LiGeSbTe3 (Cc) was studied in r2SCAN+rVV10, where its magnetization M equals 0.00 Bohr magnetons per atom. hexagonal Rh$_6$TlAs$_4$ (P-6m2) was studied in r2SCAN, where its magnetization M equals 0.00 Bohr magnetons per atom. Within r2SCAN, tetragonal HfZr$_2$N$_3$ (I4/mmm) is found to have a magnetization M of 0.00 Bohr magnetons per atom. Within r2SCAN+rVV10, monoclinic PtSeS (P2/m) is found to have a magnetization M of 0.00 Bohr magnetons per atom. Within r2SCAN, trigonal LiAl(TeO$_3$)$_2$ (P3m1) is found to have a magnetization M of 0.00 Bohr magnetons per atom. Within r2SCAN, monoclinic RbNaTiO$_3$ (C2/c) is found to have a magnetization M of 0.00 Bohr magnetons per atom. Within r2SCAN, hexagonal Dy$_2$CuAs$_2$ (P6$_3$/mmc) (remark: 4f moments left out) is found to have a magnetization M of 0.00 Bohr magnetons per atom. tetragonal SrNiCuAs$_2$ (I-4m2) was studied in r2SCAN, where its magnetization M equals 0.00 Bohr magnetons per atom. monoclinic MnSiP (C2/m) was studied in r2SCAN, where its magnetization M equals 0.00 Bohr magnetons per atom. tetragonal Mg$_2$PBr (I-42d) was studied in r2SCAN+rVV10, where its magnetization M equals 0.00 Bohr magnetons per atom. orthorhombic K$_2$SiAs$_2$ (Ibam) was studied in r2SCAN, where its magnetization M equals 0.00 Bohr magnetons per atom. tetragonal KNa$_2$VO$_4$ (I-42m) was studied in r2SCAN, where its magnetization M equals 0.00 Bohr magnetons per atom. Within r2SCAN+rVV10, tetragonal Na$_2$Ti$_2$Sb$_2$O (I4/mmm) is found to have a magnetization M of 0.00 Bohr magnetons per atom. Within r2SCAN, orthorhombic ZrMnGe (Pnma) is found to have a magnetization M of 0.00 Bohr magnetons per atom. orthorhombic AcTc$_4$Si$_2$ (Cmmm) was studied in r2SCAN, where its magnetization M equals 0.00 Bohr magnetons per atom. Within HSE06, SrCuSb (P63/mmc) is found to have a magnetization M of 0.00 Bohr magnetons per atom. Within r2SCAN, Cs2PdI2Cl4 (I4/mmm) is found to have a magnetization M of 0.00 Bohr magnetons per atom. Within r2SCAN+rVV10, In3Se4 (P-3m1) is found to have a magnetization M of 0.00 Bohr magnetons per atom. rhombohedral GeSi$_4$Te$_2$ (R-3m) was studied in r2SCAN, where its magnetization M equals 0.00 Bohr magnetons per atom. rhombohedral K$_2$Pd$_3$Te$_4$ (R-3m) was studied in r2SCAN+rVV10, where its magnetization M equals 0.00 Bohr magnetons per atom. orthorhombic CuC$_4$N$_3$ (Fdd2) was studied in r2SCAN, where its magnetization M equals 0.00 Bohr magnetons per atom. Within r2SCAN, rhombohedral ZnNiF$_6$ (R-3) is found to have a magnetization M of 0.00 Bohr magnetons per atom. trigonal Tl$_{12}$V$_4$As$_2$O$_{21}$ (P-31m) was studied in r2SCAN, where its magnetization M equals 0.00 Bohr magnetons per atom. YCuTe2 (P63mc) was studied in HSE06, where its magnetization M equals 0.00 Bohr magnetons per atom.